Within DFT-r2SCAN, a Zn atom (bonded to 4 O at 1.87 to 2.24 Å) in amorphous InGaZnO4 of low density (5.24 g/cm³) (defect-free, quenched sample 1) (remark: such values missed their lab check; a learned potential made the glass) is found to have a quadrupole coupling C_Q of ⁶⁷Zn of 29.8 MHz and a field-gradient asymmetry η of 0.83.

A Zn atom (bonded to 4 O at 1.91 to 2.07 Å) in amorphous indium zinc oxide with an atomic In:Zn ratio of 1:3 (quenched sample no. 1, free of defects) was studied in LAK on r2SCAN geometries (remark: such values missed their lab check; a learned potential made the glass), where its quadrupole coupling C_Q of ⁶⁷Zn equals 17.2 MHz.

A Zn atom (bonded to 5 O; 3.89 Å from the defect) at an O vacancy holding one H (charge -1; as H on metal; the missing O was bonded to 4 In; nearest metals In at 1.7 Å, In at 2.2 Å, In at 2.3 Å, In at 2.6 Å and In at 3.7 Å) in amorphous In-Ga-Zn oxide (In:Ga:Zn = 5:1:6) was studied in HSE06 on r2SCAN geometries (remark: such values missed their lab check; a learned potential made the glass; it may ionize in a larger cell; metals trap two of the electrons, and in HSE06 such forms are almost never as stable as charge +1), where its quadrupole coupling C_Q of ⁶⁷Zn equals -8.4 MHz.

A Zn atom (with a share of the trapped electrons; neighbours O at 1.90, 2.06 and 2.10 Å; nearest metal In at 2.58 Å; 5.87 Å from the defect) at an O vacancy holding one H (charge -1; as H on metal; the missing O was bonded to 1 In, 1 Ga and 1 Zn; nearest metals Ga at 2.1 Å, Zn at 2.3 Å, Zn at 3.1 Å, In at 3.4 Å and Zn at 3.5 Å) in amorphous In-Ga-Zn oxide (In:Ga:Zn = 1:3:6) was studied in LAK on r2SCAN geometries (remark: such values missed their lab check; a learned potential made the glass; it may ionize in a larger cell; metals trap two of the electrons, and in HSE06 such forms are almost never as stable as charge +1; the sign means little, as η is near 1), where its quadrupole coupling C_Q of ⁶⁷Zn equals -17.8 MHz and its field-gradient asymmetry η equals 0.86.

Within HSE06 on r2SCAN geometries, a Zn atom (bonded to 4 O; 3.52 Å from the defect) at an O vacancy holding one H (charge -1; as H on metal; the missing O was bonded to 3 In; nearest metals In at 2.1 Å, In at 2.1 Å, In at 2.3 Å, In at 3.5 Å and Zn at 3.5 Å) in amorphous indium zinc oxide with an atomic In:Zn ratio of 1:5 (remark: such values missed their lab check; a learned potential made the glass; it may ionize in a larger cell; metals trap two of the electrons, and in HSE06 such forms are almost never as stable as charge +1) is found to have a quadrupole coupling C_Q of ⁶⁷Zn of 24.1 MHz.

Within LAK on r2SCAN geometries, a Zn atom (bonded to 5 O; 3.81 Å from the defect) at interstitial H (charge +1; as a hydroxyl; nearest metals Zn at 2.5 Å, Zn at 2.5 Å, Zn at 2.6 Å, Zn at 2.7 Å and Ga at 3.2 Å) in amorphous InGaZnO_x (In/Ga/Zn molar ratio 1/1/4) (remark: such values missed their lab check; a learned potential made the glass) is found to have a quadrupole coupling C_Q of ⁶⁷Zn of 18.4 MHz.

A Zn atom (bonded to 4 O and 1 H; to 5 O without the defect; 1.66 Å from the defect) at an O vacancy holding one H (charge -1; as H on metal; the missing O was bonded to 2 Ga and 1 Zn; nearest metals Ga at 1.6 Å, Ga at 1.7 Å, Zn at 2.1 Å, Zn at 2.6 Å and Zn at 3.5 Å) in amorphous gallium zinc oxide with an atomic Ga:Zn ratio of 1:2 was studied in DFT-r2SCAN (remark: such values missed their lab check; a learned potential made the glass; metals trap two of the electrons, and in HSE06 such forms are almost never as stable as charge +1), where its quadrupole coupling C_Q of ⁶⁷Zn equals 22.4 MHz and its field-gradient asymmetry η equals 0.42.